formula, method, remark, inverse interfacial capacitance density including ionic relaxation [m²/F], static EOT adder with relaxed ions [Å]
SiO2(001) (I-42d) grown on cubic Ni(100), r2SCAN+rVV10, an idealized interface; this method failed its lab check, -2.5, -0.9
monoclinic Nb2O5(100) grown on monolayer WS2, r2SCAN+rVV10, it rests on a soft mode; an idealized interface; this method failed its lab check, 8.5, 2.9